DFT results

[r²SCAN+U] Tl2SrNpF8 [Pmmm]: 6s orbital population per Tl atom (occupied states) = 1.9, occupied Tl 6s band center relative to the valence band maximum = -2.31 eV, 6p orbital population per Tl atom (occupied states) = 0.4, occupied Tl 6p band center relative to the valence band maximum = -3.50 eV, 6d orbital population per Np atom (occupied states) = 1.1, occupied Np 6d band center relative to the valence band maximum = -4.76 eV